First-principles data

Crystal & Case & Theory & Remark & Result \\
\hline
Ir(Me-amd)(CO)2 adsorbed on Ir(111) precovered with 11.2 Al per nm² & 1.61 nm² cell, Me-amd: N,N'-dimethylacetamidinate & rev-vdW-DF2 & this method missed its lab check on clean surfaces; the surface itself rearranges; an adsorbed state may be short-lived; the search may have missed a lower arrangement of the layer & adsorption energy (negative if bound) -4.07 eV \\
N2H4 on I/Mo(321) at an I precoverage of 6.3 atoms/nm² & surface cell area 1.11 nm² & rev-vdW-DF2 & this method missed its lab check on clean surfaces & adsorption energy (negative if bound) -1.39 eV; change in adsorption energy from the clean surface (positive if weaker) 0.48 eV \\
Rh(acac)(CO)2 adsorbed on Rh(211) precovered with 11.2 B per nm² & 1.78 nm² cell, acac: acetylacetonate & r2SCAN+rVV10//rev-vdW-DF2 & the same calculation in rev-vdW-DF2 missed its lab check on clean surfaces; the surface itself rearranges; the slab's lower magnetic state isn't used & adsorption energy (negative if bound) -3.86 eV \\
ZrCl4 adsorbed on bare Si(111), with adatoms and rest atoms (2×2) & coverage 0.65 per nm², intact & RPBE-D3//r2SCAN+rVV10 & the same calculation in r2SCAN+rVV10 missed its lab check; partly dissociated, with a bond stretched by over 18%; at best metastable, as a reacted form is lower in r2SCAN+rVV10 & adsorption energy (negative if bound) -1.10 eV \\
WOF4 adsorbed on Si-terminated tetragonal WSi2(112) precovered with 3.2 N(CH3)2 per nm² & 1.24 nm² cell & r2SCAN+rVV10//rev-vdW-DF2 & the same calculation in rev-vdW-DF2 missed its lab check on clean surfaces & adsorption energy (negative if bound) -1.01 eV; change in adsorption energy from the clean surface (positive if weaker) -0.38 eV \\
Co(iPr-dad)2 adsorbed on Co/Si-terminated CoSi(100) precovered with 5.1 Cl per nm² & 1.56 nm² cell, iPr-dad: 1,4-diisopropyl-1,4-diazabutadiene & RPBE//rev-vdW-DF2 & the same calculation in rev-vdW-DF2 missed its lab check on clean surfaces & adsorption energy (negative if bound) 0.54 eV \\
CH3 adsorbed on Al/Ni-terminated NiAl(110) precovered with 7.5 CH3 per nm² & surface cell area 0.94 nm² & RPBE//rev-vdW-DF2 & the same calculation in rev-vdW-DF2 missed its lab check on clean surfaces; the layer rearranges into a lower form than its reference & adsorption energy (negative if bound) -1.00 eV; change in adsorption energy from the clean surface (positive if weaker) 0.12 eV \\
BH3 on the (10-15) face of ruthenium precovered by N,N′-dimethylacetamidinate at 2.4 per nm² & 1.69 nm² cell, Me-amd: N,N'-dimethylacetamidinate & r2SCAN+rVV10//rev-vdW-DF2 & the same calculation in rev-vdW-DF2 missed its lab check on clean surfaces & adsorption energy (negative if bound) -2.93 eV \\